DFT results

| crystal | symmetry | method | result |
|---|---|---|---|
| Sn2AgSb3 | Cc, #9 | r2SCAN+rVV10 | states at Fermi level with spin-orbit coupling 0.07 per eV per atom |
| PuCsGeTe3 | P2_1/m, #11 | hybrid DFT (HSE06) | calculated band gap 1.05 eV |